Simulation summary

When orthorhombic zirconium platinum silicide Zr₂PtSi₂(100) [#71] (d_slab = 3.8 Å) is calculated with r2SCAN, the work function is 3.98 eV.

When a neutral Cl vacancy defect (Vac_{Cl}) (site 2 of 3) in monoclinic SnCl₂ (tin dichloride) [#12] (27-atom supercell, Cl-rich conditions) is calculated with r2SCAN (remark: doubtful: it includes the strain energy of another functional's geometry), the defect formation energy is 2.80 eV.

When an Ag substitutional on Rh (Ag_{Rh}) in hexagonal Ba-Rh-In compound BaRh₂In₉ [#191] (substitution level 1/4) is calculated with r2SCAN, the lattice constant a is 8.957 Å, the lattice constant c is 4.366 Å, the mean distance from the doped site to its 9 nearest neighbours is 2.883 Å and the change in volume per atom is 2.631 %.

We ran r2SCAN+D3(BJ) on a sheet of tetragonal vanadium telluride VTe₄ [#125] (2L) and found that its net moment is 0.25 μB per atom.

When rhombohedral Zr-Ta-Ir-Ga compound ZrTa₂Ir₂Ga₂(101̄1) [#166] (d_slab = 3.7 Å) is calculated with PBEsol, the density of states within about 0.2 eV of the Fermi level is 1.106 states/eV per atom.

When neutral antisite Zn on the Se sublattice (Zn_{Se}) (site 1 of 3) in trigonal Zn₄Cd₂S₃Se₃ [#156] (periodic cell with 48 atoms) is calculated with optB88-vdW, the calculated gap between filled and empty levels is 0.000 eV.

We ran HSE06 on hexagonal Y-Rh-Ni-In compound Y₃Rh₂NiIn₃ [#189] (remark: doubtful: it includes the strain energy of another functional's geometry) and found that its energy of formation is -0.83 eV per atom.

When Sn (β (white), I41/amd) is measured, the work function is 4.42 eV (photoelectric). We ran r2SCAN on hcp elemental tin(112̄0) [#194] (d_slab = 6.7 Å) and found that its work function is 4.14 eV.

When Sc substituting for Zr in Hf2ZrC2 [R-3m] (1 in 7) is calculated with HSE06, the density of states within about 0.4 eV of the Fermi level is 0.387 states/eV per atom.

We ran r2SCAN on neutral antisite As on the In sublattice (As_{In}) in orthorhombic indium gallium aluminum arsenide InGa₂AlAs₄ [#25] (periodic cell with 32 atoms) and found that its mean outward shift of the defect site's first shell of neighbours is -0.001 Å and its largest shift of a host atom is 0.038 Å.

We ran optB86b-vdW on a vanadium substitutional on Ti in cubic Ti-Co-Au compound TiCo₄Au [#216] (substitution level 1/4) (remark: doubtful) and found that its density of states within about 0.4 eV of the Fermi level is 1.329 states/eV per atom, its spin polarisation near the Fermi level is -60.91 %, its net spin moment of the cell is 17.8 μB and its largest spin moment on one atom is 1.438 μB.

We ran PBEsol on pyrochlore Mo₂Y₂O₇ and found that its density of states within about 0.4 eV of the Fermi level is 0.310 states/eV per atom, its spin polarisation near the Fermi level is 82.56 % and its largest spin moment on one atom is 1.071 μB.